Calculations on an O atom (bonded to 2 In and 1 Ga; 3.63 Å from the defect) at an O vacancy (charge 0; the missing O was bonded to 3 In; nearest metals In at 1.5 Å, In at 2.1 Å, In at 2.5 Å, Zn at 2.8 Å and Zn at 3.3 Å) in amorphous In-Ga-Zn oxide (In:Ga:Zn = 4:2:3) with HSE06 on r²SCAN geometries (remark: such values missed their lab check; a learned potential made the glass) yield an oxygen-17 quadrupolar coupling C_Q of 5.26 MHz.